First-principles data

1. Mg₄Ag₃Ga (#123): r2SCAN (remark: doubtful: the k-mesh, or the interpolation on it, may be too coarse) lattice constant a 3.242 Å, lattice constant c 13.86 Å